First-principles data

Li3HfZr2Se6 (lithium hafnium zirconium selenide) in P-31m, trigonal was studied in SCAN+rVV10, where its electronic density of states near the Fermi level (within about 0.4 eV) equals 0.383 states/eV per atom and its mixing energy relative to LiZrSe2 and LiHfSe2 in the P-3m1 structure equals -1.197 meV atom⁻¹.

Within OFR2, TaNb5N6 (tantalum niobium nitride) in P-6, hexagonal is found to have an electronic density of states near the Fermi level (within about 0.4 eV) of 0.162 states/eV per atom and a mixing energy relative to TaN and NbN in the P-62m structure of -2.399 meV atom⁻¹.

Within r²SCAN, HfTa2Pt2S10 (hafnium tantalum platinum sulfide) in C2/m, monoclinic (ε_biax = -0.75% in the (100) plane) is found to have an electronic density of states near the Fermi level (within about 0.4 eV) of 0.282 states/eV per atom.

Zr4PtCu in P4/mmm was studied in GGA-PBEsol, where its electronic density of states near the Fermi level (within about 0.4 eV) equals 0.703 states/eV per atom.

Within r²SCAN, BeAu2GeO4 in I-4, tetragonal is found to have an electronic density of states near the Fermi level (within about 0.4 eV) of 0.468 states/eV per atom and a highest Γ-point phonon frequency of the simulation cell of 807.8 cm-1.

Within HSE12s, Ag10PtAu intermetallic in Fmmm, orthorhombic is found to have an electronic density of states near the Fermi level (within about 0.4 eV) of 0.231 states/eV per atom.

Within LDA, Fe8Ga2AlZn intermetallic in P-1, triclinic is found to have an electronic density of states near the Fermi level (within about 0.4 eV) of 0.479 states/eV per atom, a spin polarisation in the vicinity of the Fermi level of -16.17 % and a largest local spin magnetic moment μ_spin of 2.380 μ_B.

Within r²SCAN, Mn2Ni3Cu intermetallic in P4/mmm, tetragonal (using the Mn2Pd3Cu cell parameters) (remark: doubtful: it relaxed to a cell whose proportions differ from the given one's by over 8%) is found to have an electronic density of states near the Fermi level (within about 0.4 eV) of 0.740 states/eV per atom, a highest Γ-point phonon frequency of the simulation cell of 175.1 cm-1 and a largest local spin magnetic moment μ_spin of 4.222 μ_B.

BaCaSnBi intermetallic in Pmmm, orthorhombic was studied in HSE06, where its electronic density of states near the Fermi level (within about 0.4 eV) equals 0.431 states/eV per atom and its highest Γ-point phonon frequency of the simulation cell equals 148.8 cm-1.

Within LDA, TiGeSn2S4Se4 in P1 is found to have an electronic density of states near the Fermi level (within about 0.4 eV) of 0.221 states/eV per atom.

Within LDA, LaLuZrGa2 intermetallic in F222, orthorhombic is found to have an electronic density of states near the Fermi level (within about 0.4 eV) of 1.074 states/eV per atom.

Sr3YAl8 intermetallic in P3m1, trigonal was studied in r²SCAN, where its electronic density of states near the Fermi level (within about 0.4 eV) equals 0.506 states/eV per atom.

ZnAu intermetallic in R-3m, rhombohedral ((4+4) SL) was studied in GGA-PBEsol, where its electronic density of states near the Fermi level (within about 0.4 eV) equals 0.289 states/eV per atom.

Ca4Cu4SbAs3 in I4mm (at 10 GPa) was studied in GGA-PBEsol, where its electronic density of states near the Fermi level (within about 0.4 eV) equals 0.144 states/eV per atom.

La2CoAg3Si4 (lanthanum cobalt silver silicide) in C222, orthorhombic was studied in mBEEF (remark: not the ground state), where its electronic density of states near the Fermi level (within about 0.4 eV) equals 0.306 states/eV per atom, its spin polarisation in the vicinity of the Fermi level equals -10.38 % and its largest local spin magnetic moment μ_spin equals 1.713 μ_B.

Within LAK, CrMo2Ir6Zn3 intermetallic in Cmmm, orthorhombic is found to have an electronic density of states near the Fermi level (within about 0.4 eV) of 0.515 states/eV per atom.